Calculated properties

LDA on r2SCAN+rVV10 geometries run on m-HfO2 (-111) slab in vacuum (P21/c, 3 cation layers), each face losing 4 O per 44 Å² and gaining 2 F for every O lost (remark: not checked against measurements) finished: surface formation energy (mean of both faces, relative to the crystal and free HF and H2O at 0 K) = -1.2 J m⁻², total energy referenced to the monoclinic (P21/c) bulk crystal and isolated HF and H2O at T = 0 K = -521.8 meV per cation, formation energy of the F-substituted slab from the clean slab and HF with loss of H2O, per O replaced by 2 F (negative if favourable) = -1.733 eV, absolute difference in E_vac between the top and bottom surfaces = 0.00 eV
HSE06 on r2SCAN+rVV10 geometries run on m-Hf0.5Zr0.5O2 (110) slab in vacuum (P21/c, 8 cation layers), Hf and Zr ordered in alternating planes, 1 × (O → NH) per face per 38 Å² surface cell (remark: not checked against measurements) finished: surface formation energy (mean of both faces, relative to the crystal and free NH3 and H2O at 0 K) = 1.9 J m⁻², total energy referenced to the monoclinic (P21/c) bulk crystal and isolated NH3 and H2O at T = 0 K = 569.2 meV per cation, parent-crystal ΔE vs. bulk monoclinic (P21/c) = 0.1 meV per cation, formation energy per NH replacing one O of the pristine slab, using NH3 and producing H2O (negative if favorable) = 1.122 eV
one-shot HSE06 on r2SCAN+rVV10 orbitals and geometries run on m-ZrO2 (111) slab in vacuum (P21/c, 8 cation layers), 4 H2O adsorbed on each surface per 49 Å² cell (remark: the same calculation in r2SCAN+rVV10 missed its lab check) finished: surface formation energy (mean of both faces, relative to the crystal and free H2O at 0 K) = -0.1 J m⁻², ΔE per adsorbed H2O with respect to the clean film (negative when adsorption is favored) = -1.013 eV